We ran DFT (r2SCAN) on HfPd12In3 (P4/mmm) and found that its electrons per atom (filled shells, In 5p) is 1.9 and its band centre from the Fermi level (filled shells, In 5p) is -3.60 eV. When Mg3Ga4Al7 (C2/m) is calculated with DFT (r2SCAN), the electrons per atom (filled shells, Ga 4s) is 1.2, the band centre from the Fermi level (filled shells, Ga 4s) is -6.76 eV, the electrons per atom (filled shells, Ga 4p) is 2.7, the band centre from the Fermi level (filled shells, Ga 4p) is -3.54 eV, the electrons per atom (filled shells, Al 3p) is 2.2 and the band centre from the Fermi level (filled shells, Al 3p) is -4.29 eV. When K2CdPdF6 (Fm-3m) is calculated with DFT (r2SCAN), the electrons per atom (filled shells, F 2p) is 5.7 and the band centre from the valence band top (filled shells, F 2p) is -3.96 eV. We ran DFT (r2SCAN) on HfVRh4Zn2 (P4/mmm) and found that its electrons per atom (filled shells, Zn 3d) is 10 and its band centre from the Fermi level (filled shells, Zn 3d) is -7.39 eV. When Zr2TiNb (Fm-3m) is calculated with DFT (r2SCAN), the electrons per atom (filled shells, Zr 4d) is 3.1, the band centre from the Fermi level (filled shells, Zr 4d) is -1.37 eV, the electrons per atom (filled shells, Ti 3d) is 2.8, the band centre from the Fermi level (filled shells, Ti 3d) is -1.00 eV, the electrons per atom (filled shells, Nb 4d) is 4.3 and the band centre from the Fermi level (filled shells, Nb 4d) is -1.46 eV. When SrAu2Sn (Pnma) is calculated with DFT (r2SCAN), the electrons per atom (filled shells, Au 5d) is 9.7, the band centre from the Fermi level (filled shells, Au 5d) is -4.76 eV, the electrons per atom (filled shells, Sn 5s) is 1.7, the band centre from the Fermi level (filled shells, Sn 5s) is -7.56 eV, the electrons per atom (filled shells, Sn 5p) is 3.3 and the band centre from the Fermi level (filled shells, Sn 5p) is -3.04 eV. When Be(NO3)2·4H2O (I-42d) is calculated with r2SCAN+rVV10, the electrons per atom (filled shells, N 2p) is 1.8, the band centre from the valence band top (filled shells, N 2p) is -7.55 eV, the electrons per atom (filled shells, H 1s) is 0.4, the band centre from the valence band top (filled shells, H 1s) is -7.44 eV, the electrons per atom (filled shells, O 2p) is 4.7 and the band centre from the valence band top (filled shells, O 2p) is -3.63 eV. When WMoRh (I4mm) is calculated with DFT (r2SCAN), the electrons per atom (filled shells, W 5d) is 4.9, the band centre from the Fermi level (filled shells, W 5d) is -2.96 eV, the electrons per atom (filled shells, Mo 4d) is 5.2, the band centre from the Fermi level (filled shells, Mo 4d) is -2.75 eV, the electrons per atom (filled shells, Rh 4d) is 8.2 and the band centre from the Fermi level (filled shells, Rh 4d) is -3.26 eV. When Sr2Pd6SnP (R-3m) is calculated with DFT (r2SCAN), the electrons per atom (filled shells, P 3p) is 3.7 and the band centre from the Fermi level (filled shells, P 3p) is -4.68 eV. We ran r2SCAN+U on sillenite Bi12CoO20 and found that its electrons per atom (filled shells, Bi 6s) is 1.7, its band centre from the valence band top (filled shells, Bi 6s) is -8.29 eV, its electrons per atom (filled shells, Bi 6p) is 1.4, its band centre from the valence band top (filled shells, Bi 6p) is -3.51 eV, its electrons per atom (filled shells, Co 3d) is 6.7 and its band centre from the valence band top (filled shells, Co 3d) is -5.09 eV. When HfZrTiNi2Pd2As4 (Pm) is calculated with DFT (r2SCAN), the electrons per atom (filled shells, Ni 3d) is 8.9, the band centre from the Fermi level (filled shells, Ni 3d) is -2.40 eV, the electrons per atom (filled shells, Pd 4d) is 9.2, the band centre from the Fermi level (filled shells, Pd 4d) is -3.77 eV, the electrons per atom (filled shells, As 4s) is 1.5 and the band centre from the Fermi level (filled shells, As 4s) is -12.25 eV. When Sc2SbS (R-3m) is calculated with DFT (r2SCAN), the electrons per atom (filled shells, S 3p) is 4.8 and the band centre from the Fermi level (filled shells, S 3p) is -5.44 eV. We ran DFT (r2SCAN) on ZnC4O4·2H2O (C2/c) and found that its electrons per atom (filled shells, O 2p) is 4.9 and its band centre from the valence band top (filled shells, O 2p) is -3.25 eV. We ran DFT (r2SCAN) on La4FeSb2S10 (Pbcm) and found that its electrons per atom (filled shells, La 5d) is 1.7, its electrons per atom (filled shells, La 4f) is 0.2, its band centre from the valence band top (filled shells, La 4f) is -2.55 eV, its electrons per atom (filled shells, Fe 3d) is 6.4, its band centre from the valence band top (filled shells, Fe 3d) is -3.52 eV and its electrons per atom (filled shells, Sb 5s) is 1.7. When Sc8AgTe3 (Pm) is calculated with DFT (r2SCAN), the electrons per atom (filled shells, Sc 3d) is 1.9, the band centre from the Fermi level (filled shells, Sc 3d) is -1.38 eV, the electrons per atom (filled shells, Ag 4d) is 9.7, the band centre from the Fermi level (filled shells, Ag 4d) is -5.45 eV, the electrons per atom (filled shells, Te 5s) is 1.7 and the band centre from the Fermi level (filled shells, Te 5s) is -12.66 eV. When CsRbAgBi (P21/m) is calculated with r2SCAN+rVV10, the electrons per atom (filled shells, Cs 5p) is 6.0, the band centre from the valence band top (filled shells, Cs 5p) is -9.63 eV, the electrons per atom (filled shells, Rb 4p) is 6.0, the band centre from the valence band top (filled shells, Rb 4p) is -12.03 eV, the electrons per atom (filled shells, Ag 4d) is 9.9 and the band centre from the valence band top (filled shells, Ag 4d) is -3.85 eV.